{"formula": "α-V2O5", "sg": "Pmmn", "case": "F on O's site, site 4e at 0.25 0.1 0.49, in the growth that favours it most", "xc": "r2SCAN+rVV10 with HSE06 band edges", "midgap formation energy [eV]": -0.40}
{"formula": "copper zinc silicon sulfide", "sg": "Pc, No. 7", "case": "Cu vacancy hopping, ion charge: 1, path: the easiest", "xc": "r2SCAN on a learned potential's paths", "diffusion energy barrier [eV]": 0.80}
{"formula": "RuAl2", "sg": "I4/mmm", "case": "(001) surface, ending in Al over Ru", "xc": "r²SCAN", "surface energy γ [J/m²]": 1.77}
{"formula": "monazite-type strontium selenate", "case": "O-site vacancy, on the 4e position, fractional coordinates 0.41, 0.22, 0.12", "xc": "r2SCAN with HSE06 band edges", "remark": "further charges may be stable", "E_ZPL (electron capture, initial charge +1) [eV]": 4.40, "Franck-Condon shift d_FC for capture of an electron by a center of charge +1 [eV]": 1.23, "average phonon energy for electron capture in charge state +1 [meV]": 57, "lower bound on the electron–phonon coupling strength (Huang–Rhys S) for electron capture at defect charge +1": 21.5, "classical electron capture barrier for charge state +1 [eV]": 2.04, "emission maximum assuming radiative electron capture by a center of charge +1 [eV]": 3.17}